Simulation summary

With harmonic transition-state theory on r²SCAN+rVV10//rev-vdW-DF2, we obtain for cyclo[CH(SiI)CHCHCHCH](ads) → C5H5(ads) + SiI(ads) over Si-terminated NbSi2 (10-12) (remark: the same calculation in rev-vdW-DF2 missed its lab check on barriers; a pose with a barely broken bond is lower; the barrier may be too low, as DFT didn't follow the whole path) a lg(k_rev/s⁻¹) at 300 °C, site-normalised, unit coverages of 4.2.
Calculations on the reaction RuO(cymene)* → RuO* + cymene* on Ru(10-15) (cymene: p-cymene) with harmonic transition-state theory on r²SCAN+rVV10//rev-vdW-DF2 (remark: the same calculation in rev-vdW-DF2 missed its lab check on barriers; the path may not begin at the reactant's pose) yield a lg(k_rev/s⁻¹) at 300 °C, site-normalised, unit coverages of 7.1.
With harmonic transition-state theory on RPBE//rev-vdW-DF2, we obtain for CHNH(ads) → CH(ads) + NH(ads) on TaSi2(10-12) with Si termination (remark: the surface itself rearranges) a lg(k_rev/s⁻¹) at 300 °C, site-normalised, unit coverages of -2.3.
With harmonic transition-state theory on RPBE//rev-vdW-DF2, we obtain for cyclo[CH(SiCl3)CHCHCHCH](ads) → C5H5(ads) + SiCl3(ads) over Si-terminated CoSi2 (111) a lg(k_rev/s⁻¹) at 300 °C, site-normalised, unit coverages of -5.6 and a log10 of the reaction probability per incident gas molecule at 300 °C of -25.4.
With harmonic transition-state theory on rev-vdW-DF2, we obtain for the WCl6* + SiI3* → WCl5* + SiClI3* step on the (112) surface of tetragonal WSi2 with Si termination (remark: this method missed its lab check on barriers; an adsorbate has partly split; only an estimate, as no saddle converged; further bonds break past the saddle) a lg(k_rev/s⁻¹) at 300 °C, site-normalised, unit coverages of -1.3.
Calculations on the reaction Ta(CH3)3Cl2* + Al(CH3)3* → Al(CH3)3Cl* + Ta(CH3)3Cl* on Al-terminated Al3Ta(110) with harmonic transition-state theory on r²SCAN+rVV10//rev-vdW-DF2 (remark: the same calculation in rev-vdW-DF2 missed its lab check on barriers; DFT didn't follow the whole path) yield a lg(k_rev/s⁻¹) at 300 °C, site-normalised, unit coverages of -1.7.
With harmonic transition-state theory on optB88-vdW//rev-vdW-DF2, we obtain for the reaction Ti(cyclo[CCHCHCHCH])Cl3* → TiCl3* + cyclo[CCHCHCHCH]* on Si-terminated TiSi(210) (axes b < c < a) (remark: the same calculation in rev-vdW-DF2 missed its lab check on barriers) a lg(k_rev/s⁻¹) at 300 °C, site-normalised, unit coverages of 10.9.
With harmonic transition-state theory on rev-vdW-DF2, we obtain for the reaction AlHF* → AlH* + F* on Al/Rh-terminated RhAl(110) (remark: this method missed its lab check on barriers) a lg(k_rev/s⁻¹) at 300 °C, site-normalised, unit coverages of 11.3.
Calculations on the surface reaction CNH(ads) → NH(ads) + C(ads) on carbon-covered Rh(111) (4.0 C atoms/nm²) (periodic surface cell of 1.01 square nanometres) with harmonic transition-state theory on RPBE//rev-vdW-DF2 (remark: the layer rearranges into a higher form than its reference, and a lower one may exist; the barrier may be too high, as the path starts above the reactants' lowest state) yield a lg(k_rev/s⁻¹) at 300 °C, site-normalised, unit coverages of -0.6.
Calculations on AlH2I* → AlHI* + H* on Mo(110) with harmonic transition-state theory on rev-vdW-DF2 (remark: this method missed its lab check on barriers; an adsorbate has partly split) yield a lg(k_rev/s⁻¹) at 300 °C, site-normalised, unit coverages of 12.4.
Calculations on the decomposition of adsorbed Ti(cyclo[CCHCHCHCH])Cl3 to adsorbed TiCl3 and adsorbed cyclo[CCHCHCHCH] on the aluminum-terminated (110) surface of Al3Ti with harmonic transition-state theory on r²SCAN+rVV10//rev-vdW-DF2 (remark: the same calculation in rev-vdW-DF2 missed its lab check on barriers; may include the slab's own magnetism) yield a lg(k_rev/s⁻¹) at 300 °C, site-normalised, unit coverages of 10.9.
With harmonic transition-state theory on rev-vdW-DF2, we obtain for the reaction Al(CH3)3I* → Al(CH3)3* + I* on Al/Sc-terminated Al3Sc(111) (remark: this method missed its lab check on barriers) a lg(k_rev/s⁻¹) at 300 °C, site-normalised, unit coverages of 8.5.
Calculations on SiI3CH2CHCH2(ads) → CH2CHCH2(ads) + SiI3(ads) on NiSi2(111) with Si termination with harmonic transition-state theory on RPBE//rev-vdW-DF2 (remark: only an estimate, as no saddle converged) yield a lg(k_rev/s⁻¹) at 300 °C, site-normalised, unit coverages of 1.4 and a log10 of the reaction probability per incident gas molecule at 300 °C of -15.1.
With harmonic transition-state theory on r²SCAN+rVV10//rev-vdW-DF2, we obtain for the reaction Ti(CH3C(CH2)CH3)F3* → TiF3* + CH3C(CH2)CH3* on Al-terminated γ-TiAl(110) (remark: the same calculation in rev-vdW-DF2 missed its lab check on barriers; the energy of spin polarization is rev-vdW-DF2's; the slab's lower magnetic state isn't used) a lg(k_rev/s⁻¹) at 300 °C, site-normalised, unit coverages of 6.3.
Calculations on the CH2C* ⟶ CH2* + C* dissociation on the Si-terminated (111) facet of TiSi2 (C54 phase) with harmonic transition-state theory on optB88-vdW//rev-vdW-DF2 (remark: the same calculation in rev-vdW-DF2 missed its lab check on barriers; the surface itself rearranges) yield a lg(k_rev/s⁻¹) at 300 °C, site-normalised, unit coverages of 2.6.
With harmonic transition-state theory on rev-vdW-DF2, we obtain for the reaction Mo(NH)Br3* → Mo(HBr)NBr2* on Mo/N-terminated β-Mo2N(001) (remark: this method missed its lab check on barriers; a bond is so stretched that an adsorbate may be little more than its pieces; the program warned about an electronic state) a log10(k_rev/s⁻¹) at 300 °C of 8.1.
With harmonic transition-state theory on optB88-vdW//rev-vdW-DF2, we obtain for the reaction WOF4* + Zn* → WOF3* + ZnF* on W(110) (remark: the same calculation in rev-vdW-DF2 missed its lab check on barriers; only an estimate, as no saddle converged) a lg(k_rev/s⁻¹) at 300 °C, site-normalised, unit coverages of 8.2.
With harmonic transition-state theory on rev-vdW-DF2, we obtain for the elementary step SiFI2* → SiFI* + I* on the Ni-terminated (100) surface of δ-Ni2Si (axes b < a < c) (remark: this method missed its lab check on barriers; an adsorbate has partly split; no saddle, as the path falls straight to the products) a lg(k_rev/s⁻¹) at 300 °C, site-normalised, unit coverages of 5.9.
With harmonic transition-state theory on r²SCAN+rVV10//rev-vdW-DF2, we obtain for the reaction Al(acac)Cl2* → AlCl2* + acac* on Al-terminated θ-CuAl2(001) (acac: acetylacetonate) (remark: the same calculation in rev-vdW-DF2 missed its lab check on barriers; the surface itself rearranges; DFT didn't follow the whole path) a lg(k_rev/s⁻¹) at 300 °C, site-normalised, unit coverages of 7.1.
With harmonic transition-state theory on optB88-vdW//rev-vdW-DF2, we obtain for the reaction NH3* + F* → NH2* + HF* on Ni/Si-terminated NiSi(111) (remark: the same calculation in rev-vdW-DF2 missed its lab check on barriers; a lower minimum than the products' lies just after the saddle) a lg(k_rev/s⁻¹) at 300 °C, site-normalised, unit coverages of 11.7.
With harmonic transition-state theory on r²SCAN+rVV10//rev-vdW-DF2, we obtain for the reaction SiBr2I2* → SiBrI2* + Br* on Si-terminated tetragonal MoSi2(112) (remark: the same calculation in rev-vdW-DF2 missed its lab check on barriers; the barrier may be far too high, as the path may not begin at the reactant's lowest pose; the saddle is mainly another motion than the bond's breaking) a lg(k_rev/s⁻¹) at 300 °C, site-normalised, unit coverages of -5.9 and a log10 of the reaction probability per incident gas molecule at 300 °C of -1.9.
Calculations on the bond-breaking step that turns adsorbed CoCl2 into adsorbed CoCl plus chlorine adatom on Al/Co-terminated CoAl(110) with harmonic transition-state theory on rev-vdW-DF2 (remark: this method missed its lab check on barriers; the program warned about an electronic state; it probably has a faster way to split; no saddle was found on the path) yield a lg(k_rev/s⁻¹) at 300 °C, site-normalised, unit coverages of 8.0.
Calculations on the SiCl2F2* → SiCl2F* + F* step on the Si-terminated RhSi(011) slab (MnP prototype, axes b < a < c) with harmonic transition-state theory on RPBE//rev-vdW-DF2 (remark: further bonds break past the saddle) yield a lg(k_rev/s⁻¹) at 300 °C, site-normalised, unit coverages of -2.4 and a log10 of the reaction probability per incident gas molecule at 300 °C of -15.0.
Calculations on Ta(NH3)F5* dissociation to Ta(NH2)F5* + H* over ε-TaN(10-11) with N termination with harmonic transition-state theory on rev-vdW-DF2 (remark: this method missed its lab check on barriers; a bond is so stretched that an adsorbate may be little more than its pieces; the barrier may be far too high, as the path may not begin at the reactant's lowest pose) yield a lg(k_rev/s⁻¹) at 300 °C, site-normalised, unit coverages of -4.6.